DFT results

Calculations on a sodium vacancy in TaSmNaKO5 (space group P4/nmm, No. 129) with r2SCAN with HSE06 band edges (remark: 4f levels left out) yield a triple donor level (2+/3+) above Ev of 0.36 eV, a triple donor level (2+/3+) below Ec of 4.72 eV, an acceptor level (-/0) above Ev of 1.15 eV and an acceptor level (-/0) below Ec of 3.93 eV.

Calculations on lithium on the lead site in rock salt lead monoselenide (space group Fm-3m, No. 225) (at the chemical potential limit most favorable to the defect) with r2SCAN+rVV10 with HSE06 band edges yield an E_form at the VBM (q = 0) of 0.27 eV and an E_form at the VBM (q = -1) of 0.27 eV.

With DFT-HSE06, we obtain for a complex of hydrogen at an interstitial site and nitrogen on the oxygen site in indium gallium zinc oxide (space group P2/m, No. 10) (ordered alloy structure) (remark: shallow levels aren't counted) a most negative thermodynamically stable charge state of 0 e.

Calculations on a (001)-oriented dineodymium tritelluride surface (space group Pnma, No. 62) (outermost layer a half layer of Nd, subsurface Te, from the bulk band edges) with r2SCAN+rVV10 (remark: 4f levels left out) yield a valence band maximum below the vacuum level of 4.4 eV.

With DFT-HSE06, we obtain for a complex of a germanium vacancy and silicon on the germanium site in tetragonal germanium(IV) oxide (remark: Si_Ge–v_Ge(-4) may not be converged; Si_Ge–v_Ge can rearrange into a lower defect) a transition level (4-/3-) above Ev of 2.12 eV and a transition level (4-/3-) below Ec of 1.62 eV.

With DFT-r2SCAN, we obtain for a (0001)-oriented Al4Ti8CO3 surface (space group P-3m1, No. 164) (outermost layer Al, subsurface Ti, O, Ti, Al, Ti, O, Ti, Al and Ti and, on the other side, outermost layer Ti, subsurface C) a γ_avg of 2.23 J m-2 and a mean direction-averaged surface stress (tensile positive) of 3.0 N/m.

Calculations on cobalt on the germanium site in pseudowollastonite-type barium metagermanate (8f (0.12, 0.46, 0.25)) with r2SCAN with HSE06 band edges yield a no. of unpaired e⁻ (charge +2) of 1, a no. of unpaired e⁻ (charge -1) of 4 and a no. of unpaired e⁻ (charge -2) of 3.

With DFT-r2SCAN, we obtain for a (112)-oriented Ag2YSi2 surface (space group I4/mmm, No. 139) (outermost layer Si, subsurface YAg2) a work function of 4.3 eV.

Calculations on a complex of antimony on the silicon site and boron on the silicon site in zinc blende Si0.5Ge0.5 (ordered alloy structure) with DFT-r2SCAN yield an E(d = 5.55 Å) − E(nearest pair) for q = 0 (lowest found) of 0.12 eV.

With DFT-r2SCAN, we obtain for WTi2O6 (space group P-31m, No. 162) an average volume per atom of 10 A^3/atom.

Calculations on a (210)-oriented NiTiP surface (space group Pnma, No. 62) (outermost layer P, subsurface Ti) with DFT-r2SCAN yield a work function of 4.3 eV.

With r2SCAN with HSE06 band edges, we obtain for fluorine on the oxygen site in NbBaSbO6 (space group P-31c, No. 163) (at the chemical potential limit most favorable to the defect) an E_form at the VBM (q = +1) of -2.40 eV and an E_form at the VBM (q = -1) of 4.74 eV.

Calculations on a dilute solid solution of iridium in Heusler SnCuRh2 with DFT-r2SCAN (remark: it replaces Rh) yield a solution enthalpy at the solid solubility limit of 0.16 eV and a misfit volume ΔV of 0.6 Å³ per solute atom.

With DFT-r2SCAN, we obtain for a (001)-oriented Ag2Sr surface (space group Imma, No. 74) (outermost layer 2 Ag, subsurface Sr) a change in distance of the outermost Ag atoms from the slab midplane on relaxation of -0.07 Å.

Calculations on a randomly mixed alloy of Ti2In0.5Ga0.5N (space group P63/mmc, No. 194) with DFT-r2SCAN yield an average volume per atom of 14 A^3/atom.

Calculations on O vacancy in Dy2OS2 (space group P21/c) with r2SCAN with HSE06 band edges (remark: further charges may be stable) yield a 300 K emission peak width (FWHM) for capture of a CBM electron by the +2 charge state of 0.45 eV.